compound; system; method; remark; quadrupole coupling C_Q of ¹¹⁵In [MHz]
a-InGaZnO4; "In atom (bonded to 5 O; 2.41 Å from the defect) at an O vacancy holding two H (charge +2; as one H on metal and a hydroxyl; the missing O was bonded to 2 Ga and 1 Zn; nearest metals Ga at 2.0 Å, Zn at 2.1 Å, Ga at 2.5 Å, Ga at 3.1 Å and In at 3.4 Å)"; LAK on r2SCAN geometries; "such values missed their lab check, which had only other elements; a learned potential made the glass"; 187